Computed values

Compound; System; Functional; Remark; Mean Bader charge per N atom [e]; Mean Bader charge per Ta atom [e]
amorphous Ta4N; equal spin-up and spin-down densities imposed; r²SCAN; a learned potential made the glass; -1.79; 0.45